DFT results

At the PBEsol level, HfO2:Lu (Pca2₁, 6.25% cation-site substitution, 1.56% of O sites vacant for charge balance) ((001) film, biaxial strain ε = -2%, one quasi-random cation arrangement in a Hf30Lu2O63 cell) (remark: not checked against measurements) shows a calculated band gap (counting any defect levels) of 3.36 eV.
According to r2SCAN molecular dynamics, the recoil ejection of Hf from the surface of S-substituted reconstructed clean monoclinic HfO2(001), with 11.4 S per nm² on O sites (kick along the outward normal to the Hf atom, which has 2 Hf-O and 5 Hf-S bonds to the surface and lies 1.36 Å below the highest atom, 1.06 nm² cell at 0 K, one trajectory after a recoil of 21.3 eV, the departing fragment being the kicked atoms with any ligands that hung on them, less any that have broken away) has a rise of the departing fragment (at 10.59 fs) of 0.50 Å, a rise of the departing fragment (at 22.62 fs) of 1.04 Å, a rise of the departing fragment (at 35.52 fs) of 1.58 Å, a rise of the departing fragment (at 46.81 fs) of 2.02 Å, a rise of the departing fragment (at 61.08 fs) of 2.56 Å and a rise of the departing fragment (at 73.75 fs) of 3.00 Å.